DFT results

When O substituting for S (site 2 of 2) in BaHf4S8 in R-3m (1 in 16) is calculated with optPBE-vdW (remark: doubtful: it includes the strain energy of another functional's geometry), the substitution energy is -2.32 eV. We ran r2SCAN meta-GGA on In_{Al} (site 2 of 2) in tetragonal NbPt12Al3 in P4/mmm (sublattice concentration 1/6) and found that its density of states within about 0.4 eV of the Fermi level is 0.447 states/eV per atom. We ran DFT-LDA on a 2D slab of orthorhombic MoSSe in Pmma (1-layer) (remark: doubtful: it includes the strain energy of another functional's geometry) and found that its energy of formation is -0.87 eV per atom. We ran r2SCAN meta-GGA on neutral V_{As} (site 3 of 5) in orthorhombic ordered Ga0.125Al0.875As in Amm2 (cell size N_atoms = 64) and found that its net spin moment of the cell is 1 μB and its largest spin moment on one atom is 0.085 μB. We ran PBEsol+D3(BJ) on a (110)-oriented surface of orthorhombic GaAl2As3 in Cmc2_1 (12.0 Å thin film) and found that its computed band gap is 1.49 eV. We ran HSE06 hybrid DFT on a (010)-oriented surface of monoclinic Sr2Pt2InSn3 in Cm (4.4 Å thin film) and found that its computed band gap is 0.00 eV. We ran DFT (PBEsol) on neutral Ta_{i} in rhombohedral TaNb5C3 in R3 (cell size N_atoms = 36) (remark: doubtful: the average over energy may be far from the value at the Fermi level itself, and can even change the other way) and found that its density of states within about 0.4 eV of the Fermi level is 0.467 states/eV per atom. We ran r2SCAN+rVV10 on a 2D slab of hexagonal GeI2 in P6_3mc (1-layer) and found that its cleavage energy is 0.22 J/m².